P-doped silica glass (PSG, atomic P/Si = 1/8, Si$_{32}$P$_4$O$_{74}$ supercell), one HF molecule, static geometry at the minimum-energy site of one simulation cell, centre 2.43 Å from the closest atom of the guest-free glass, closest contact H···O = 1.53 Å by r²SCAN+rVV10 (remark: the glass is a bond-switching model) => q$_{Bader}$(molecule) -0.04 e, intramolecular bond distance 0.968 Å, maximum displacement d$_{max}$ of any glass atom 0.10 Å, deformation energy of the glass 0.09 eV